## FeI2 (P-3m1)
r²SCAN+D4 results
lattice constant a: 4.039 Å
lattice constant c: 6.803 Å
experimental value: a = 4.04, c = 6.75 Å (CdI2 type)